{"formula": "W2MoO9", "sg": "Cmmm", "case": "-1.5% uniaxial strain along [001]", "xc": "DFT (PBE)", "E_strain [meV per atom]": 6.558, "uniaxial tensile stress (negative in compression) [GPa]": -9.521}
{"formula": "C1 Na2 S1 Sr2", "sg": "#174", "case": "+3% uniaxial strain along [0001]", "xc": "SevenNet-l3i5+D3(BJ) (machine-learned potential)", "E_strain [meV per atom]": 3.037, "uniaxial tensile stress (negative in compression) [GPa]": 1.513}